Simulation summary

With SevenNet-l3i5 (machine-learned potential), we obtain for La9Pd5Pt in P1, No. 1 a bulk modulus of 45 GPa.

With PET-OMat-S (machine-learned potential), we obtain for the (0 1 0) surface of Mg2Zn3Te5 in R3m, No. 160 (8.7 Å thick layer) a surface energy of 0.2 J/m2.

Calculations on In substituting for Si in HfSiC2 in R3m (14.3% In) with GGA-PBE (remark: doubtful) yield a net spin moment of the cell of 0.280 μB and a largest spin moment on one atom of 0.012 μB.

Calculations on substitutional S on the N site (next to 1 Al and 4 Sc) in ScAl2N3 in P-3m1, No. 164 (site fraction 1/18) with GGA-PBE yield a lattice constant a of 3.552 Å, a lattice constant c of 12.86 Å, a mean distance from the doped site to its 5 nearest neighbours of 2.357 Å and a change in volume per atom of 4.196 %.

Calculations on the (100) surface of TaW in Cmmm (6.5 Å film) with GGA-PBE yield a surface energy of 3.5 J/m2.

Calculations on substitutional P on the Se site (site 1 of 3) in MoVSSe3 in P3m1, No. 156 (8.33% P doping, -1% biaxial strain in the (0001) plane) with PBE+D3(BJ) yield a lattice constant a of 3.216 Å, a lattice constant c of 12.21 Å, a mean distance from the doped site to its 3 nearest neighbours of 2.403 Å and a change in volume per atom of -1.296 %.

With rSCAN, we obtain for a two-dimensional crystal of CdI2-type magnesium chloride (layer count 1) (remark: doubtful: it includes the strain energy of another functional's geometry) an energy of formation of -2.1 eV/atom.

With r²SCAN, we obtain for ZrV2W3Si3 in Amm2, No. 38 a density of states within about 0.4 eV of the Fermi level of 0.539 states/eV per atom and an energy of mixing from ZrWSi and VWSi in the P-62m structure of 37.40 meV/atom.

With GGA-PBEsol, we obtain for a neutral Sb-on-Na antisite defect in cubic sodium selenoantimonate (vs. pure elements, 32 atoms/cell) a defect formation energy of 2.3 eV.

With LDA, we obtain for the (11-20) surface of NiZnSe2 in R-3m, No. 166 (3.6 Å thick layer) (remark: doubtful: it includes the strain energy of another functional's geometry) a surface energy of 0.7 J/m2.

Calculations on Na5Cl3I2 in C2/m, No. 12 with GGA-PBEsol (remark: doubtful: it includes the strain energy of another functional's geometry) yield an energy of formation of -1.6 eV/atom.

Calculations on the (1 1 0) surface of CsTlClI in P4mm, No. 99 (3.5 Å thick layer) with GGA-PBE yield a surface energy of 0.1 J/m2.